DFT results

According to PBEsol+U, orthorhombic MnNF (Pmn21) (2 GPa) has a largest atomic spin magnetic moment of 2.840 Bohr magnetons.